First-principles data

Formula  Space group  Theory  Energy of formation [eV/atom]
tetragonal Ti2MnCu  P4/mmm  r2SCAN meta-GGA  -0.07